Calculated properties

Crystal; Symmetry; Case; Functional; Remark; Surface energy per unit area [J/m2]
(11-20)-oriented WC-type VN surface; P-6m2; t_film = 5.4 Å; WC; doubtful: it includes the strain energy of another functional's geometry; 3.77